Simulation summary

## C14 Laves phase ScTc2 (P63/mmc, no. 194), neutral V_Sc center, scandium-rich, 36 atoms/cell
r2SCAN results
defect formation energy: 4.40 eV

## (010) orthorhombic Pd3Te2 surface (Ibam, no. 72), 10.9 Å thick film
r2SCAN results
work function: 4.69 eV

## Sr2TeSeV4O16 (C2/m)
SCAN+rVV10 results
remark: doubtful: the cell may not be fully relaxed
volume: 14.8 A^3/atom

## rhombohedral LiSc2NbO6 (R3, no. 146), Ti_Nb center, 1 out of 4
r2SCAN results
calculated width of the largest electronic gap close to E_F: 3.995 eV
calculated highest occupied to lowest unoccupied eigenvalue gap: 0.102 eV

## trigonal HfSnS2Te2 (P3m1, no. 156), neutral Te_S center (site 1 of 4), 36-atom host supercell
OFR2 results
average DOS within approximately ±0.4 eV of the Fermi level: 0.331 states/eV per atom

## trigonal Pt2Al3 (P-3m1, no. 164), vanadium at the Pt position, 1 out of 18
LDA results
average DOS within approximately ±0.4 eV of the Fermi level: 0.264 states/eV per atom
spin polarization near the Fermi level: 4.26 %
cell spin magnetic moment: 3.035 Bohr magnetons
largest local magnetic moment (spin contribution): 2.128 Bohr magnetons

## orthorhombic TaW3S2Se6 (Pmm2, no. 25), neutral W_S center, 24-atom host supercell
vdW-DF2 results
average DOS within approximately ±0.4 eV of the Fermi level: 0.127 states/eV per atom

## rhombohedral Ca4Au3Bi (R-3m, no. 166)
HSE06 results
formation energy from the elements: -0.78 eV atom⁻¹

## SrSnS3 (Cmcm), Sb substituting for S (5-fold site), 1 in 18
PBEsol+D3(BJ) results
remark: doubtful: the moment doesn't fit the electron count, so bands are partly filled on this k-mesh
cell spin magnetic moment: 0.777 Bohr magnetons
largest local magnetic moment (spin contribution): 0.215 Bohr magnetons

## MgHgZnS3 (C2)
r2SCAN results
lattice parameter along the a axis: 5.640 angstrom
b lattice parameter: 17.05 angstrom
lattice parameter c: 3.983 angstrom

## Sn3PtS4Se4 (Pm), neutral O interstitial, 24-atom cell, from the pure elements
HSE06+D3(BJ) results
remark: doubtful: it includes the strain energy of another functional's geometry
defect formation energy: -1.15 eV

## orthorhombic KTaO3 (Cmmm, no. 65), neutral V_O center (site 3 of 3), 30-atom host supercell
HSE06 results
remark: doubtful: the moment doesn't fit the electron count, so bands are partly filled on this k-mesh
calculated width of the largest electronic gap close to E_F: 3.062 eV
calculated highest occupied to lowest unoccupied eigenvalue gap: 0.000 eV
cell spin magnetic moment: 1.5 Bohr magnetons
largest local magnetic moment (spin contribution): 0.188 Bohr magnetons
experimental value: undoped KTaO3 (perovskite, Pm-3m): band gap = 3.5 eV

## In2AlNAs2 (I-4m2), (100) surface, 7.9 Å film
r2SCAN results
ionization energy: 4.81 eV

## (001) orthorhombic HfTa5W6 surface (Immm, no. 71), 13.7 Å thick film
r²SCAN+SOC results
average DOS within approximately ±0.2 eV of the Fermi level: 0.944 states/eV per atom

## monoclinic Pb4CdS3Te2 (C2/m, no. 12)
HSE06 results
volume: 28.1 A^3/atom

## (110) tetragonal Hf5Co4Zn surface (P4/mmm, no. 123), 6.7 Å thick film
HISS results
average DOS within approximately ±0.2 eV of the Fermi level: 0.346 states/eV per atom
spin polarization near the Fermi level: 20.19 %
largest local magnetic moment (spin contribution): 1.748 Bohr magnetons